Simulation summary

| crystal | symmetry | method | result |
|---|---|---|---|
| Na3Hg2PdO6 | C2/m, #12 | r2SCAN | density of states at the Fermi level with spin-orbit coupling 0.18 per eV per atom |
| TiVSnC | P-3m1, #164 | r2SCAN | density of states at the Fermi level with spin-orbit coupling 0.46 per eV per atom |
| MgTi2Ir3 | P4/mmm, #123 | r2SCAN | density of states at the Fermi level with spin-orbit coupling 0.52 per eV per atom; cohesive energy Ec including the spin-orbit interaction 5.87 eV/atom |
| Sc4MgC2Te | P-6m2, #187 | r2SCAN | density of states at the Fermi level with spin-orbit coupling 0.31 per eV per atom |
| MgAg14Sb | Amm2 | r2SCAN | density of states at the Fermi level with spin-orbit coupling 0.25 per eV per atom |
| MgNiIrSn | F-43m, #216 | r2SCAN | density of states at the Fermi level with spin-orbit coupling 0.59 per eV per atom |
| SrPdZnSn2 | P4/nmm, #129 | r2SCAN | density of states at the Fermi level with spin-orbit coupling 0.36 per eV per atom |
| MoCrRuPt | Pmmm | r2SCAN | density of states at the Fermi level with spin-orbit coupling 0.72 per eV per atom |
| W5N6 | P63/mcm, #193 | r2SCAN | density of states at the Fermi level with spin-orbit coupling 0.07 per eV per atom; cohesive energy Ec including the spin-orbit interaction 6.55 eV/atom |
| PbLu2Br2 | R-3m | r2SCAN+rVV10 | density of states at the Fermi level with spin-orbit coupling 0.09 per eV per atom |
| Cr2FePt9 | P4/mmm, #123 | r2SCAN | density of states at the Fermi level with spin-orbit coupling 1.02 per eV per atom; cohesive energy Ec including the spin-orbit interaction 5.13 eV/atom |
| TiNb2Bi | Cmcm | r2SCAN | density of states at the Fermi level with spin-orbit coupling 0.76 per eV per atom |
| Lu3TlN | Pm-3m, #221 | r2SCAN | density of states at the Fermi level with spin-orbit coupling 0.37 per eV per atom |
| Ta6Mo5Cr | Immm, #71 | r2SCAN | density of states at the Fermi level with spin-orbit coupling 0.55 per eV per atom |
| CuAu2Sn4 | C2/m, #12 | r2SCAN | density of states at the Fermi level with spin-orbit coupling 0.31 per eV per atom |
| RaSrAs6 | Cm | r2SCAN+rVV10 | density of states at the Fermi level with spin-orbit coupling 0.06 per eV per atom |
| HfPd2Pt | I4/mmm | r2SCAN | density of states at the Fermi level with spin-orbit coupling 0.36 per eV per atom |
| WFeB2 | Pnma, #62 | r2SCAN | density of states at the Fermi level with spin-orbit coupling 0.39 per eV per atom; cohesive energy Ec including the spin-orbit interaction 6.38 eV/atom |
| YCuAu4Zn2 | R-3m, #166 | r2SCAN | density of states at the Fermi level with spin-orbit coupling 0.37 per eV per atom |
| HfTi2AuN | P4/mmm, #123 | r2SCAN | density of states at the Fermi level with spin-orbit coupling 0.46 per eV per atom |
| Ta5Pt3 | Cmmm, #65 | r2SCAN | density of states at the Fermi level with spin-orbit coupling 0.71 per eV per atom; cohesive energy Ec including the spin-orbit interaction 7.12 eV/atom |
| Au8In2Al3 | Cmmm | r2SCAN | density of states at the Fermi level with spin-orbit coupling 0.30 per eV per atom |
| Y2Cu4AuGa3 | P-4m2, #115 | r2SCAN | density of states at the Fermi level with spin-orbit coupling 0.53 per eV per atom |
| Mg4Au5Al | P4/mmm, #123 | r2SCAN | density of states at the Fermi level with spin-orbit coupling 0.25 per eV per atom |